Formula, Symmetry, Case, Method, "Lowest static phonon frequency in the supercell at room temperature (SCPH, machine-learned potential) [cm-1]", SCPH static frequency of the lowest cell-doubling phonon at room temperature with an MLIP [cm-1], Anharmonicity measure σ including zero-point motion at room temperature from SCPH with a machine-learned potential, SCPH phonon free energy at room temperature using a machine learning interatomic potential [meV atom⁻¹], Temperature above which the structure is dynamically stable by SCPH with a machine-learning interatomic potential [K], "Anharmonicity measure σ^A at room temperature without zero-point motion (SCPH, machine-learned potential)"
Sc3PS2, Immm, temperature: 300, "PET-OMAD, anharmonic (SCPH), on a structure that the potential relaxed and DFT didn't", 51, 92, 0.19, 11.7, 0.0, 0.18